Simulation summary

Calculations on MnIrPt6 in C2/m with DFT (r2SCAN) yield an EFG asymmetry parameter η at the Mn site of 0.51, a Vzz at the Ir nucleus of -2.95 ×10²¹ V/m² and an EFG asymmetry parameter η at the Ir site of 0.53.
With DFT (r2SCAN), we obtain for tetragonal Nb5CrMn4 in P4/mmm an E_above_hull of 83 meV per atom.
Calculations on orthorhombic NaHg2F5 in Cmcm with DFT (r2SCAN) yield an absolute value of eQV_zz/h at the mercury nucleus of 90.8 MHz and a highest pure quadrupole resonance frequency of mercury of 47.9 MHz.
With r2SCAN+SOC, we obtain for orthorhombic CrAu5 in Cmmm a magnetocrystalline anisotropy coefficient of 0.92 MJ/m³ and a magnetocrystalline energy of 0.59 meV per magnetic atom.
With r2SCAN with HSE06 band edges, we obtain for substitutional Ge on the B site (Ge(B)) in orthorhombic Lu3B5O12 in Pmna (site 4h at 0 0.46 0.15, in the growth that favours it most) (remark: further charges may be stable) a formation energy for EF in the middle of the band gap of 1.13 eV.
With DFT (r2SCAN), we obtain for tetragonal La6AuIn in I4/mmm a Vzz at the Au nucleus of -5.29 ×10²¹ V/m², an EFG asymmetry parameter η at the Au site of 0.00, an absolute value of eQV_zz/h at the gold nucleus of 70.0 MHz and a highest pure quadrupole resonance frequency of gold of 35.0 MHz.
With DFT (r2SCAN), we obtain for the 193Ir Mössbauer spectrum of Nb7Ir6 in R-3m a ΔEQ(Ir) of -2.85 mm/s, a Vzz at the Ir nucleus of -17.7 ×10²¹ V/m² and an EFG asymmetry parameter η at the Ir site of 0.53.
With r2SCAN with HSE06 band edges, we obtain for substitutional Gd on the Sr site (Gd(Sr)) in hexagonal Sr5V3O12F (strontium fluorovanadate) in P63/m (site 6h at 0.01 0.25 0.25) (remark: further charges may be stable; 4f levels left out) a (+/0) thermodynamic transition level below the conduction band edge of 0.98 eV.